First-principles data

[DFT (r2SCAN)] rhombohedral Zr₂Zn₁₅Al₂ in R-3m: DOS at the Fermi level = 0.26 per eV per atom
[r2SCAN+rVV10] hexagonal MnMoSe₄ in P-6m2: density-of-states mass of conduction electrons = 3.5 m_0, effective conduction band density of states (300 K) = 1.6e+20 cm^-3, energy separation to the next conduction band of the same spin = 0.00 eV, valence-band hole effective mass = 1.2 m_0, density of states effective mass of holes = 2.2 m_0, Nv at 300 K = 8.4e+19 cm^-3